BiSbS2I2 (Pmn21), 2D sheet, 2 layers
functional: HSE06
IP: 6.13 eV